Simulation summary

| crystal | space group | theory | result |
|---|---|---|---|
| GeCuPF | P4/mmm | DFT (r2SCAN) | density 5.285 g cm⁻³; nearest-neighbor distance averaged over all atoms 2.220 Å; lattice parameter a 3.629 Å; unit-cell parameter c 4.441 Å; average Ge-site bond length (2 nearest neighbors) 2.220 Å |
| Ba₃Lu₂S₆ | I4/mmm, #139 | DFT-PBEsol | density 5.062 g cm⁻³; nearest-neighbor distance averaged over all atoms 2.675 Å; lattice parameter a 5.025 Å; unit-cell parameter c 24.79 Å; average Lu-site bond length (5 nearest neighbors) 2.544 Å |